First-principles data

compound, system, theory, remark, share of the named motion in the band [%]
α-cristobalite SiO2(101) with 4.9 single silanols per nm², "band of the twist of SiH2 bonded to N and O (one mode per cell) at the reacting site after the step O-SiMe3* + SiH2(NEt2)2 → O-SiH2(NEt2)* + SiMe3(NEt2) (earlier: SiMe3(NMe2) binds at O-H and loses NMe2 as HNMe2), 1.6 nm² cell", r2SCAN+rVV10, the product may have lower forms, 75